Simulation summary

the Cr-Ni compound Cr₈Ni (I4/mmm) was studied in DFT-LDA, where its density of states N(E) averaged over approximately E_F ± 0.2 eV equals 1.260 states/eV per atom.